DFT results

At the r²SCAN+U+rVV10 level, LiMoF4 (lithium molybdenum fluoride) in P21/c shows a net moment of 0.00 μB per atom. According to r²SCAN+rVV10, InSiAs in Imm2 has a net moment of 0.00 μB per atom. According to rev-vdW-DF2, BiAsSe2S in R3m has a net moment of 0.00 μB per atom. According to r²SCAN+U, AlBO3 in C2/c has a net moment of 0.00 μB per atom.